Simulation summary

CuAgGa4 (space group P4/mmm), (100) surface, ending in half a plane of AgGa2 over CuGa2 by r2SCAN -> workfunction 4.23 eV